First-principles data

LAK on r2SCAN geometries run on a-InGaZnO4 (cooling rate 3 K/ps), O atom (bonded to 1 Ga and 3 Zn; 2.89 Å from the defect) at an O vacancy holding one H (charge -1; as H on metal; the missing O was bonded to 1 Ga and 2 Zn; nearest metals Ga at 1.8 Å, Zn at 2.0 Å, Zn at 2.7 Å, Ga at 3.0 Å and Ga at 3.3 Å) (remark: such values missed their lab check; a learned potential made the glass; metals trap two of the electrons, and in HSE06 such forms are almost never as stable as charge +1; includes a lasting rearrangement of the glass) finished: ¹⁷O C_Q = 2.31 MHz